First-principles data

We ran r2SCAN+rVV10 on Ag2CdGeTe4 [I-4] and found that its average volume per atom is 32 Å³/atom.

We ran strained cells' stresses (r2SCAN+rVV10) on Rb2ZnSnTe4 [I-42m] and found that its AMSET input longitudinal modulus is 39 GPa.

We ran r2SCAN+U on Li5Ni5Sn2O12 [C2] and found that its incompressibility is 142 GPa.

When Sc5Ru3 [P63/mcm] is calculated with r²SCAN, the G-modulus is 39 GPa and the Young's modulus (Y) is 104 GPa.

We ran r²SCAN on Pb2Y2O7 [Fd-3m] and found that its total magnetic moment per atom is 0.0 μB per atom.

When lithium orthovanadate (Li3VO4) [Pmn21] is calculated with TASK, the calculated TASK lowest direct band gap minus fundamental band gap is 0.06 eV.

When chalcopyrite BeSiAs2 (bands: hse06, direction: fastest, kelvin: 300, field: 100, length: 50, deformation: 0.7) is calculated with ensemble Monte Carlo (on r2SCAN's valleys corrected by HSE06, with an input set by hand) (remark: with an input chosen by hand), the MC-simulated electron mobility μ_n along the applied field is 1100 cm2/V·s.

We ran optB86b-vdW on TaMoSe2S2 [P-6m2] and found that its density is 6.93 g/cm³, its energy relative to the most stable decomposition products is 1 meV/atom and its N(E_F) is 0.47 per eV per atom.

When Os3Te8 [R-3] is calculated with r2SCAN+rVV10, the average volume per atom is 25 Å³/atom.

When K4BeP2 [R-3m] is calculated with TASK, the calculated TASK lowest direct band gap minus fundamental band gap is 0.00 eV.

As measured, BaSO4 (Pnma) has a formation enthalpy of -1473.2 kJ/mol, or -2.5448 eV/atom (298 K). When baryte (barium sulfate) is calculated with r²SCAN, the heat of formation is -2.5 eV per atom.

We ran HSE06 on Cu2BeGeSe4 [I-4] and found that its calculated E_g (direct) is 1.57 eV, its density is 5.33 g/cm³ and its energy relative to the most stable decomposition products is -9 meV/atom.